Ir-Ni-Cu compound IrNiCu2 (#99); DFT-PBEsol; calculated bandgap: 0.00 eV
tantalum niobium oxide TaNbO5 (#6); HSE06@PBE; calculated bandgap: 3.67 eV
Al3AsSb2 (#156); GW (G0W0 from LDA); calculated bandgap: 0.65 eV
magnesium cadmium zinc oxide Mg3CdZn2O6 (#8), ε_biax = +1% in the (001) plane; PBE0@PBE; calculated bandgap: 3.63 eV
rhombohedral Sb (R-3m), +1% biaxial strain in the (0001) plane; r²SCAN+D4; calculated bandgap: 0.00 eV; vs measured: unstrained Sb (amorphous): band gap 0.1 eV
α-ditantalum carbide (#164), ε_biax = -2.4% in the (0001) plane; DFT-r2SCAN; calculated bandgap: 0.00 eV; vs measured: unstrained Ta2C (P-3m1): band gap 0 eV (a metal, no gap)
HgPtSeTe (#123); optB88-vdW; calculated bandgap: 0.00 eV
lanthanum zinc silicide LaZn2Si2 (#44); PBEsol+D3; calculated bandgap: 0.00 eV
Ni-Cu compound NiCu3 (#65), ε_biax = +1.2% in the (100) plane; DFT-PBE; calculated bandgap: 0.00 eV; vs measured: unstrained Cu0.75Ni0.25 (alloy, Fm-3m): band gap 0 eV (metallic, no gap)
ordered Ta0.5Nb0.5Ru (#123), +2.25% biaxial (001) strain at constant perpendicular cell length; DFT-PBEsol; calculated bandgap: 0.00 eV
strontium lead fluoride SrPbF4 (#166); GW (G0W0 from PBEsol); calculated bandgap: 7.01 eV
BiSbSe3, isolated sheet; HSE06@PBE; calculated bandgap: 1.12 eV
Zn2NiO3 (P-3m1); DFT-PBE; calculated bandgap: 0.56 eV
HfSiC2 (#186), ε_biax = -0.8% in the (0001) plane; DFT-PBEsol; calculated bandgap: 0.96 eV
cesium metaniobate (CsNbO3) (#160); HSE06@PBE; calculated bandgap: 5.12 eV
Sc3Al2BN6 (C2/m); DFT-HSE06; calculated bandgap: 1.19 eV